DFT results

crystal & case & functional & remark & lowest principal elastic dipole moment (positive sign: defect expands the lattice) [eV] & P$_{2}$, elastic dipole tensor eigenvalue with P$_{1}$ ≤ P$_{2}$ ≤ P$_{3}$ (positive for expansion) [eV] & highest principal component of the elastic dipole tensor, P$_{max}$ (positive for expansion of the host) [eV] \\
\hline
FeSi-type CoSi & $\mathrm{Rh_{Co}}$ defect & GGA-PBEsol & not checked against measurements & 7.3 & 7.3 & 8.5 \\